Q: What does r²SCAN give for Ir7WN16 (P1)?
A: The E_coh per atom is 5.29 eV per atom.

Q: What does r²SCAN give for Al6C3N2 (R-3m)?
A: The E_coh per atom is 5.44 eV per atom.